1. monoclinic RbGeBr3 (P21/m): r2SCAN+rVV10 computed band gap 3.42 eV [lab value: RbGeBr3 (perovskite): band gap 2.74 eV]
2. tetragonal Ni2ScTbSb2 (P-4m2): DFT-r2SCAN (remark: 4f levels left out) computed band gap 0.37 eV
3. SrRhGa (P4/nmm): r2SCAN+rVV10 computed band gap 0.00 eV
4. hexagonal AuYS2 (P63/mmc): DFT-HSE06 computed band gap 2.59 eV
5. monoclinic PbAg2O2 (C2/c): r2SCAN+rVV10 computed band gap 1.43 eV
6. monoclinic Zn3BO7P (Cm): DFT-r2SCAN computed band gap 3.93 eV
7. monoclinic SrS2C2N2 (C2/c): DFT-HSE06 computed band gap 5.01 eV
8. orthorhombic AlBe2CsS4 (Ima2): DFT-HSE06 computed band gap 4.54 eV
9. rhombohedral Li4NaH5 (R-3m), start: r²SCAN: GW (G₀W₀@r2SCAN) computed band gap 6.05 eV
10. Sr(OH)Cl (P63mc): DFT-HSE06 computed band gap 6.59 eV
11. cubic Ba2NaIO6 (Fm-3m): DFT-HSE06 computed band gap 4.45 eV
12. rhombohedral Cd4MgCl10 (R-3m): G0W0 with spin-orbit coupling computed band gap 6.09 eV
13. orthorhombic LuGd2O4I (Imm2): BEEF-vdW computed band gap 2.27 eV
14. cubic WSnO4: PBE0 computed band gap 5.70 eV [lab value: band gap 2.6 eV (β, cubic)]
15. LuZr2Te6 (P-31m): DFT-PBE computed band gap 0.00 eV
16. orthorhombic BiSbS3 (Pnma): DFT-HSE06 computed band gap 1.71 eV
17. CsAlSiO4 (P63): DFT-r2SCAN computed band gap 5.43 eV
18. rhombohedral PbLiCl3 (R3c): DD-RSH-CAM with spin-orbit coupling computed band gap 5.43 eV
19. hexagonal ZnKSb (P-6m2): r2SCAN+rVV10 computed band gap 0.88 eV
20. orthorhombic K2SiAs2 (Ibam): DFT-HSE06 computed band gap 1.71 eV
21. trigonal BaLiHTe (P3m1): r2SCAN+rVV10 computed band gap 2.81 eV
22. rhombohedral USrO4 (R-3m): DFT-PBEsol computed band gap 2.08 eV
23. Pb2Sb2O7 (Ima2): DFT-HSE06 computed band gap 3.19 eV
24. hexagonal Ca3BN3 (P63/m): DFT-HSE06 computed band gap 2.30 eV